Calculated properties

We ran r2SCAN on a substitutional gadolinium impurity at the strontium site (Gd<sub>Sr</sub>) in orthorhombic strontium bismuth tantalate [Cmc2<sub>1</sub>] and found that its Bader charge on Gd for defect charge state q = +1 is 2.24 e.